Calculated properties

| Compound | System | Functional | Remark | ΔE_ads relative to the clean surface (positive = weaker adsorption) [eV] |
|---|---|---|---|---|
| SiHI2 adsorbed on Si-terminated CoSi2(111) precovered with 3.6 CO per nm² | 1.12 nm² cell | optB88-vdW//rev-vdW-DF2 | the same calculation in rev-vdW-DF2 missed its lab check on clean surfaces; an adsorbed state may be short-lived | 0.29 |
| adsorbed CH3O on Ir(211) bearing 1.6 preadsorbed 1,1,1,5,5,5-hexafluoroacetylacetonate (hfac) groups per nm² | 1.82 nm² cell, hfac: hexafluoroacetylacetonate | RPBE//rev-vdW-DF2 | the same calculation in rev-vdW-DF2 missed its lab check on clean surfaces; the clean surface's cell may differ in width | -0.28 |